Simulation summary

With DFT (r2SCAN), we obtain for an O atom (bonded to 2 In and 2 Zn; 3.04 Å from the defect) at an O vacancy (charge 0; the missing O was bonded to 4 Zn; nearest metals Zn at 1.6 Å, Zn at 1.8 Å, Zn at 1.8 Å, Zn at 2.2 Å and Zn at 2.7 Å) in amorphous indium-zinc oxide (1:5 In:Zn) (remark: such values missed their lab check; a learned potential made the glass; it may ionize in a larger cell) a ¹⁷O quadrupolar coupling constant C_Q of 2.44 MHz and an asymmetry η_Q of the quadrupole coupling tensor of 0.43.
With r2SCAN on r2SCAN+rVV10 geometries, we obtain for a surface Ti atom (bonded to 5 N, and to Cl of the adsorbate; level with the adsorbate-free surface's top heavy atom; one of 5 alike) beside the adsorbed product of the step WCl5 → WCl4* + Cl* on clean TiN(100) surface (adsorbed at a surface density of 0.86 × 10¹⁴ per cm²) (remark: may be in another magnetic state; the product may have lower forms) a Q_Bader of Ti (ground state) of 1.85 e, a net Bader charge of the core-ionized titanium atom, core-hole charge included of 1.47 e and a spread of the Ti 2p3/2 initial-state shifts across like atoms (highest minus lowest) of 0.44 eV.
With DFT (PBEsol), we obtain for rocksalt CaO with 1 Ca replaced by Ba in a supercell of 16 formula units (stress-free, space group Im-3m, pseudocubic axes a ≤ b ≤ c, single domain at 0 K and fixed strain) (remark: the same calculation in r2SCAN+rVV10 missed its lab check) an orientationally averaged static dielectric constant of 19.7, a static dielectric tensor component ε_aa of 19.7, a static relative permittivity along the b axis of 19.7 and a zero-frequency relative permittivity for E ∥ c of 19.7.
Calculations on a surface O atom (bonded to 2 Hf, and to C of the adsorbate; 0.8 Å below the adsorbate-free surface's top heavy atom) beside intact adsorbed C2H2 on hydroxyl-covered monoclinic HfO2(-111) with OH densities of 2.3 nm⁻² (terminal) and 2.3 nm⁻² (bridging) (adsorbed at a surface density of 0.76 × 10¹⁴ per cm²) with HSE06 ΔSCF on r2SCAN+rVV10 geometries (remark: its lab check passed, but had no case like this; a bond of the surface opens) yield an O 1s core ionization energy (relative to the vacuum level of the surface with no adsorbate, calibrated using one experimental peak) of 536.71 eV and an O 1s binding energy shift relative to the substrate peak of 1.52 eV.